Calculations on a cubic calcium oxide (100)/tetragonal gold(I) iodide (001) heterostructure with r²SCAN+rVV10 with HSE06 band edges yield a valence band lineup (film measured from the substrate) of -0.392 eV and a conduction band lineup (film measured from the substrate) of 2.82 eV.